Formula  Space group  Method  Result
NiMn2N2  I4/mmm  HSE  calculated band gap 0.0 eV
BaAu6Si  R-3m  r²SCAN  unscreened Drude ħω_p 4.81 eV; lowest principal unscreened plasma frequency 3.85 eV; solar absorptance at zero transmittance 41 %; visible light transmittance of a 10 nm film 21 %; energy width ΔE of the hyperbolic window 0.00 eV; ⟨ε2^inter⟩ (800–2500 nm) 24